According to MGGAC, Sr2Fe2Bi2N (space group C2/m) (remark: not the ground state; doubtful: the cells may be in different spin or electronic states, so their differences needn't come from the stated change) has a density of states within about 0.4 eV of the Fermi energy of 0.516 states/eV per atom.
At the rSCAN level, cubic LaAlO₃ (remark: doubtful) shows a reciprocal of the direction-averaged inverse hole effective mass of 0.926 m_e.
According to DFT-LDA, 2H-AgGaO₂ (space group P6₃/mmc) (remark: doubtful: it includes the strain energy of another functional's geometry) has a formation energy of -1.50 eV per atom.
According to r2SCAN meta-GGA, InAu2Sb (space group Amm2) has a formation energy of -0.12 eV per atom.
According to DFT-LDA, MgCdCo₂Ni₂In₂ (space group P4̄m2) (1/1 superlattice) (remark: doubtful) has a formation energy of -0.02 eV per atom.
According to rMS-RPBEl, LiCoIrSi (space group F4̄3m) (1/1 superlattice) has a volume of 11.1 Å³/atom.
According to MGGAC, Mn₄Fe₂Pb₃Ge₃ (space group Pmmm) (1/1 superlattice) has a density of states within about 0.4 eV of the Fermi energy of 0.552 states/eV per atom, a spin polarisation near the Fermi level of -3.01 % and a maximum spin magnetic moment on a single atom of 3.122 μB.
According to GGA-PBEsol, TiVN₂ (space group R3̄m) (1/1 superlattice) has a formation energy of -1.58 eV per atom.
At the MS-B86bl level, Mg₂Sn₂SbPAs₂ (space group P1) (1/1 superlattice) shows an effective mass of electrons of 0.09 m_e.
At the r2SCAN-L level, a two-dimensional structure of InGaSSe₂ shows a calculated energy gap of 0.79 eV.
According to QSGW, La₂S₃ (space group P2₁/m) has a calculated energy gap of 2.22 eV. As measured, La2S3 (phase not stated) has a band gap of 2.77 eV.
According to HISS+SOC, a sheet of LuOBr (two layers, parallel, Br over Br) has a calculated energy gap of 5.40 eV.